formula, symmetry, case, theory, work function [eV]
Cu3Ni, Pm-3m, "(111) surface, 6.1 Å film", WC, 5.05